DFT results

non-crystalline InGaZnO4 formed by cooling at 3 kelvin per picosecond, Zn atom (bonded to 4 O; 3.44 Å from the defect) at an O vacancy holding two H (charge 0; as two H on metals; the missing O was bonded to 2 In and 1 Zn; nearest metals In at 2.0 Å, In at 2.1 Å, Zn at 2.2 Å, Ga at 2.9 Å and Zn at 3.3 Å); LAK on r2SCAN geometries (remark: such values missed their lab check; a learned potential made the glass); quadrupole coupling C_Q of ⁶⁷Zn: 36.4 MHz